Simulation summary

Calculations on CaZn2TeO6 in R3 with HSE06 yield a calculated least direct gap of 4.00 eV, a calculated band gap with spin-orbit coupling of 3.94 eV and a calculated least direct gap with spin-orbit coupling of 4.00 eV.

With r²SCAN, we obtain for monoclinic LaIrSi in P2_1/c, monoclinic a colour CIELAB (L*) of 74, a colour CIELAB (a*) of 0.00, a colour CIELAB (b*) of -1 and a colour CIELAB (C*) of 1.